{"compound": "HfNiGe2", "space_group": "Pmn21, orthorhombic", "system": "(100) face, 5.8 Å thick film", "method": "LDA", "WF [eV]": 4.3}
{"compound": "Ag3Al7", "system": "(110)-cut slab, approx. thickness: 12 Å, orientation: {551} (parent cubic basis), substitution: Co for outermost Al", "method": "HSE06", "remark": "doubtful", "WF [eV]": 4.2}
{"compound": "Sc6Te3SeS2", "space_group": "C2/m, monoclinic", "system": "(010) face, 11.6 Å thick film", "method": "HSE12s", "WF [eV]": 3.0}
{"compound": "PtAg3", "space_group": "R-3m, rhombohedral", "system": "(11-20) face, 7.0 Å thick film", "method": "r²SCAN+SOC", "WF [eV]": 4.3}
{"compound": "ZrGa2", "space_group": "Cmmm, orthorhombic", "system": "(010) face, 19.2 Å thick film", "method": "AM05", "WF [eV]": 3.6}
{"compound": "HfPt2", "space_group": "I4/mmm, tetragonal", "system": "(101) face, 12.7 Å thick film", "method": "r2SCAN", "WF [eV]": 4.8}
{"compound": "TaW3", "system": "(010)-cut slab, t_film ≈ 9 Å, surface ∥ parent {110}_cubic", "method": "SCAN+rVV10", "WF [eV]": 4.8}
{"compound": "MgLaPdSi2", "space_group": "I-4m2", "system": "(100) surface, 6.3 Å film", "method": "HSE06", "WF [eV]": 3.9}
{"compound": "ZrPd2Si2", "space_group": "Cmc21, orthorhombic", "system": "(010) face, 16.8 Å thick film", "method": "GAM", "WF [eV]": 4.2}
{"compound": "TiTa", "space_group": "P4/nmm, tetragonal", "system": "(100) face, 14.7 Å thick film", "method": "SG4", "WF [eV]": 3.5}
{"compound": "RhPt", "space_group": "I41/amd, tetragonal", "system": "(110) face, 8.2 Å thick film", "method": "r2SCAN", "WF [eV]": 4.9}
{"compound": "ordered ZrIn0.5Al0.5", "space_group": "P4/mmm, tetragonal", "system": "(110) face, 8.6 Å thick film", "method": "HISS", "WF [eV]": 3.9}